Q: What does GGA-PBEsol give for a stack of amorphous Al2O3 between TiN(001) electrodes (remark: one small model of the interface)?
A: The areal density of electrons transferred to the electrode (Bader) is 0.50 per nm².

Q: What does r2SCAN+rVV10 give for the reaction Si-O + H2 → Si-H + H-O of one molecule with one Si-O bond in phosphosilicate glass (P/Si molar ratio 0.125, simulated as Si₃₂P₄O₇₄) (a single typical 1.63 Å bond between the attacked Si (bound to 4 O) and the leaving O (bound to 2 Si, bond angle 130°)) (remark: not checked against measurements; the glass is a bond-switching model)?
A: The energy of the pre-reaction complex relative to the gas-phase molecule and the bare glass is -0.11 eV.

Task: estimate the optB88-vdW on rev-vdW-DF2 geometries result for an ordered monolayer of the thiol C11H24OS (R-SH → RS* + ½ H2, R = 11-hydroxyundecyl) on (110) face of bare molybdenum (remark: not checked against measurements; a small difference, which magnifies errors).
Answer: ΔE_rxn per additional molecule for a coverage change from 3.58 to 4.09 nm⁻² (exothermic if negative) -2.9 eV and ΔE_rxn per additional molecule for a coverage change from 4.09 to 4.77 nm⁻² (exothermic if negative) -3.8 eV

Task: estimate the r2SCAN+rVV10 + spin-orbit coupling result for substitutional O₂ on the Se site in freestanding single-layer 1T-SnSe₂ (remark: one charge is never the lowest in HSE06 (negative U); such values missed their lab check).
Answer: charge-state transition level (+/0) referenced to the VBM -0.16 eV, donor ionization energy (+/0) 1.23 eV and vacuum-aligned ε(+1/0) -6.45 eV

Task: estimate the r2SCAN meta-GGA result for the fcc Ir(111) / Ti-terminated C49 TiSi2(010) junction (listed from the bottom up, matched at 12:6 surface cells, strained by up to 2.1%, each crystal's close-packed rows turned from the last one's by 14°) (remark: an idealized interface).
Answer: interplanar distance across the Ir/TiSi₂ interface (Ir lower, TiSi₂ upper) 2.14 Å, d_min(Ir–Si) across the lower Ir/upper TiSi₂ interface 2.37 Å and d_min(Ir–Ti) across the lower Ir/upper TiSi₂ interface 2.46 Å

Task: estimate the HSE06 on r2SCAN geometries result for an In atom (neighbours O at 2.10, 2.11, 2.11, 2.14 and 2.28 Å; nearest metal Zn at 3.11 Å; 4.27 Å from the defect) at interstitial H (charge 0; as H on metal; nearest metals Zn at 1.7 Å, In at 2.0 Å, Zn at 3.1 Å, In at 3.2 Å and Ga at 3.3 Å) in amorphous oxide with a metal composition of In:Ga:Zn = 2:1:2 (remark: a learned potential made the glass; the structure isn't a minimum in HSE06; this method's Ga and In couplings were 30 to 70% too small in two measured radicals; the isotropic part lacks core polarization; this form is never the stable one in HSE06).
Answer: ¹¹⁵In Fermi contact hyperfine coupling -99.0 MHz, ¹¹⁵In hyperfine interaction along the principal axis of weakest coupling -96.0 MHz, ¹¹⁵In hyperfine coupling tensor principal component (intermediate in magnitude) -100 MHz and ¹¹⁵In hyperfine interaction along the principal axis of strongest coupling -101 MHz

Q: What does rev-vdW-DF2//r2SCAN+rVV10 give for the etch step *RuO + *F → RuOF(g) (the Ru is an adatom, and takes F from the terrace) on Ru(0001) with 8.9 F/nm² on the terrace (A = 1.01 nm² per surface cell) (remark: not checked against measurements; a structure isn't fully relaxed; its electronic state is in doubt; the open-shell product is less sure)?
A: The max_(i<j) (E_j − E_i) along the reaction path, including desorption is 4.52 eV.

Task: estimate the HSE06 on r2SCAN geometries result for an In atom (neighbours O at 2.05, 2.08, 2.19, 2.19 and 2.20 Å; nearest metal Zn at 3.03 Å; 4.69 Å from the defect) at an O vacancy (charge +1; the missing O was bonded to 2 Ga and 1 Zn; nearest metals Ga at 1.8 Å, Zn at 2.1 Å, Ga at 2.5 Å, In at 3.4 Å and In at 3.7 Å) in low-density non-crystalline InGaZnO₄ (mass density 5.24 g/cm³) (remark: not checked against measurements; a learned potential made the glass; this method's Ga and In couplings were 30 to 70% too small in two measured radicals; the isotropic part lacks core polarization; this form is never the stable one in HSE06).
Answer: ¹¹⁵In Fermi contact hyperfine coupling 36.3 MHz, ¹¹⁵In hyperfine interaction along the principal axis of weakest coupling 35.0 MHz, ¹¹⁵In hyperfine coupling tensor principal component (intermediate in magnitude) 35.5 MHz and ¹¹⁵In hyperfine interaction along the principal axis of strongest coupling 38.6 MHz